DFT-PBEsol predicts that the (110) surface of ZrRuNiIn (F-43m) (6.7 Å film) has a calculated bandgap of 0.00 eV.
hybrid DFT (HSE06) predicts that the (100) surface plane of HfPd$_{2}$Pt (I4/mmm) (t$_{film}$ = 9.9 Å) has a calculated bandgap of 0.00 eV.